Computed values

the unimolecular decomposition of GeHFCl<sub>2</sub>(g) to GeHCl<sub>2</sub>(g) and F(g) was studied in ωB97M-V//ωB97X-D3(BJ) (remark: not checked against measurements), where its bond dissociation energy D_0 equals 5.25 eV.

Within B2GP-PLYP-D3(BJ)//ωB97X-D3(BJ), bond breaking in a free PH molecule to give neutral P and H atoms (remark: not checked against measurements) is found to have a bond dissociation energy D_0 of 2.99 eV.

the unimolecular decomposition of TiH<sub>2</sub>(g) to TiH(g) and H(g) was studied in B2GP-PLYP-D3(BJ)//ωB97X-D3(BJ) (remark: not checked against measurements), where its bond dissociation energy D_0 equals 2.65 eV.

the unimolecular decomposition of SeF<sub>5</sub>(g) to SeF<sub>4</sub>(g) and F(g) was studied in r2SCAN-D4//ωB97X-D3(BJ) (remark: not checked against measurements), where its bond dissociation energy D_0 equals 1.54 eV.

Within PBE0-D3(BJ)//ωB97X-D3(BJ), the unimolecular decomposition of SiF<sub>3</sub>(g) to SiF<sub>2</sub>(g) and F(g) (remark: not checked against measurements) is found to have a bond dissociation energy D_0 of 4.51 eV.

the gas-phase dissociation ZnCl2(OMe2) → ZnCl(OMe2) + Cl was studied in PBE0-D3(BJ)//ωB97X-D3(BJ) (remark: not checked against measurements), where its bond dissociation energy D_0 equals 4.57 eV.

the unimolecular decomposition of GeCl(OH)(g) to Ge(OH)(g) and Cl(g) was studied in r2SCAN-D4//ωB97X-D3(BJ) (remark: not checked against measurements), where its bond dissociation energy D_0 equals 4.33 eV.

the gas-phase dissociation Mo(NMe2)2 → Mo(NMe2) + NMe2 was studied in r2SCAN-D4//ωB97X-D3(BJ) (remark: not checked against measurements), where its bond dissociation energy D_0 equals 3.02 eV.

Within PBE0-D3(BJ)//ωB97X-D3(BJ), the gas-phase dissociation MoCp(CO)2 → Mo(CO)2 + Cp (remark: not checked against measurements; a ground state's spin is unsure) is found to have a bond dissociation energy D_0 of 4.32 eV.

the gas-phase dissociation TaOBr → TaBr + O was studied in r2SCAN-D4//ωB97X-D3(BJ) (remark: not checked against measurements; a ground state's spin is unsure), where its bond dissociation energy D_0 equals 8.43 eV.

HfCl<sub>3</sub>(NSi<sub>2</sub>H<sub>6</sub>) → HfCl<sub>3</sub> + NSi<sub>2</sub>H<sub>6</sub> (gas phase) was studied in PBE0-D3(BJ)//ωB97X-D3(BJ) (remark: not checked against measurements), where its bond dissociation energy D_0 equals 4.91 eV.

Within PBE0-D3(BJ)//ωB97X-D3(BJ), the gas-phase dissociation BMeBr2 → BBr2 + CH3 (remark: not checked against measurements) is found to have a bond dissociation energy D_0 of 4.36 eV.

Rh(SiH<sub>3</sub>)(CO)<sub>4</sub> → Rh(CO)<sub>4</sub> + SiH<sub>3</sub> (gas phase) was studied in B2GP-PLYP-D3(BJ)//ωB97X-D3(BJ) (remark: not checked against measurements), where its bond dissociation energy D_0 equals 2.94 eV.

the gas-phase dissociation NMe2Pr → CH2NMe2 + C2H5 (parent molecule: N,N-dimethylpropylamine) was studied in B2GP-PLYP-D3(BJ)//ωB97X-D3(BJ) (remark: not checked against measurements), where its bond dissociation energy D_0 equals 3.24 eV.

Within ωB97M-V//ωB97X-D3(BJ), the unimolecular decomposition of GeOCl<sub>2</sub>(g) to GeOCl(g) and Cl(g) (remark: not checked against measurements) is found to have a bond dissociation energy D_0 of 3.28 eV.

bond breaking in a free MgF molecule to give neutral Mg and F atoms was studied in ωB97M-V//ωB97X-D3(BJ) (remark: not checked against measurements), where its bond dissociation energy D_0 equals 4.26 eV.

the unimolecular decomposition of GeHBr<sub>2</sub>(g) to GeHBr(g) and Br(g) was studied in r2SCAN-D4//ωB97X-D3(BJ) (remark: not checked against measurements), where its bond dissociation energy D_0 equals 2.28 eV.

the unimolecular decomposition of BH<sub>2</sub>Br(g) to BHBr(g) and H(g) was studied in r2SCAN-D4//ωB97X-D3(BJ) (remark: not checked against measurements), where its bond dissociation energy D_0 equals 4.21 eV.

the unimolecular decomposition of NiOCl(g) to NiCl(g) and O(g) was studied in r2SCAN-D4//ωB97X-D3(BJ) (remark: not checked against measurements), where its bond dissociation energy D_0 equals 4.27 eV.

AlF(OH) → AlF + OH (gas phase) was studied in PBE0-D3(BJ)//ωB97X-D3(BJ) (remark: not checked against measurements), where its bond dissociation energy D_0 equals 3.29 eV.

Within PBE0-D3(BJ)//ωB97X-D3(BJ), the gas-phase dissociation BH2(OtBu) → BH2 + OtBu (remark: not checked against measurements) is found to have a bond dissociation energy D_0 of 5.83 eV.

the gas-phase dissociation InH2(SMe) → InH2 + SMe was studied in r2SCAN-D4//ωB97X-D3(BJ) (remark: not checked against measurements), where its bond dissociation energy D_0 equals 2.99 eV.

the gas-phase dissociation MoO2Cl(OMe) → MoO2Cl + OCH3 was studied in PBE0-D3(BJ)//ωB97X-D3(BJ) (remark: not checked against measurements), where its bond dissociation energy D_0 equals 4.05 eV.

the gas-phase dissociation WCl5(OEt) → WCl5 + OEt was studied in B2GP-PLYP-D3(BJ)//ωB97X-D3(BJ) (remark: not checked against measurements; a structure keeps a stray imaginary mode), where its bond dissociation energy D_0 equals 3.13 eV.

the gas-phase dissociation SiH3(vinyl) → SiH3 + C2H3 was studied in ωB97M-V//ωB97X-D3(BJ) (remark: not checked against measurements), where its bond dissociation energy D_0 equals 4.13 eV.

the gas-phase dissociation GeH2(tBu) → GeH(tBu) + H was studied in CCSD(T)//ωB97X-D3(BJ) (remark: not checked against measurements), where its bond dissociation energy D_0 equals 2.43 eV.

the gas-phase dissociation RhMe(CO) → RhMe + CO was studied in ωB97M-V//ωB97X-D3(BJ) (remark: not checked against measurements; a ground state's spin is unsure), where its bond dissociation energy D_0 equals 1.83 eV.

Within PBE0-D3(BJ)//ωB97X-D3(BJ), the gas-phase dissociation MeOCH2CH2OMe → CH2OMe + CH2OMe (parent molecule: 1,2-dimethoxyethane) (remark: not checked against measurements) is found to have a bond dissociation energy D_0 of 3.33 eV.

Within PBE0-D3(BJ)//ωB97X-D3(BJ), the gas-phase dissociation Co(NH2)(chd) → Co(chd) + NH2 (chd: 1,3-cyclohexadiene) (remark: not checked against measurements; a ground state's spin is unsure) is found to have a bond dissociation energy D_0 of 3.42 eV.

the gas-phase dissociation TeCl(NEtMe) → TeCl + NEtMe was studied in r2SCAN-D4//ωB97X-D3(BJ) (remark: not checked against measurements), where its bond dissociation energy D_0 equals 1.78 eV.

the unimolecular decomposition of OsCl<sub>4</sub>(g) to OsCl<sub>3</sub>(g) and Cl(g) was studied in r2SCAN-D4//ωB97X-D3(BJ) (remark: not checked against measurements; a ground state's spin is unsure), where its bond dissociation energy D_0 equals 3.02 eV.

Within r2SCAN-D4//ωB97X-D3(BJ), the unimolecular decomposition of SnCl<sub>3</sub>Br(g) to SnCl<sub>2</sub>Br(g) and Cl(g) (remark: not checked against measurements) is found to have a bond dissociation energy D_0 of 3.44 eV.